Computed values

- AuK₃O₂ (space group Ibam): SevenNet-l3i5 (machine-learned potential) volume per atom 21.5 Å³ per atom
- wurtzite boron monoarsenide: r²SCAN ε(0) 9.2
- PdAuTi₆ (space group Pm3̄): GGA-PBEsol volume per atom 15.8 Å³ per atom
- chalcopyrite copper aluminum sulfide, (110) in-plane biaxial strain of +3%, no out-of-plane cell relaxation: r²SCAN E_strain 20.05 meV per atom, mean in-plane stress σ_∥ (positive = tensile) 5.467 GPa
- Ca₄SSe₃ (space group Pmmm): DD-r2SCANH computed minimum direct energy gap 3.770 eV
- Al7P2As5 (space group R3m): vdW-DF-cx (remark: doubtful: it includes the strain energy of another functional's geometry) ΔE_f -0.51 eV/atom
- GaAl₄N₅ (space group Immm), -1.2% equibiaxial strain in (001): revPBE0+SOC computed minimum direct energy gap 5.622 eV
- Ga₂PtSrSi (space group I4mm): GGA-PBEsol ΔE_f -0.70 eV/atom
- Al₃CuTi₂ (space group R3̄m), +1.5% equibiaxial strain in (112̄0): r²SCAN computed electronic band gap 0.00 eV
- AgNi2Co3 (space group P4/mmm): GGA-PBEsol computed electronic band gap 0.00 eV
- CuHf₂ (space group P4/mmm): r²SCAN (ρλ)_c 13.45 10⁻¹⁶ Ω m²
- MnSr₂O₃ (space group Immm), uniaxial strain ε = -1% along [010]: PBEsol+SOC magnetization M 0.56 μB per atom
- AuTlI₂ (space group C2/m): TPSS ΔE_f -0.35 eV/atom
- NaCu2 (space group Fd-3m): HISS lowest zone-center optical phonon frequency (negative if imaginary) 114.2 cm-1
- 2H-vanadium(IV) telluride: rVV10 density of states within about 0.2 eV of the Fermi energy 0.332 states/eV per atom, spin polarisation near the Fermi level -41.48 %, maximum spin magnetic moment on a single atom 1.011 Bohr magnetons
- digallium tritelluride (space group I4₁md), -1.5% equibiaxial strain in (001): r²SCAN (remark: without LO-TO splitting) highest phonon wavenumber at q = 0 (without LO–TO splitting) 258 cm-1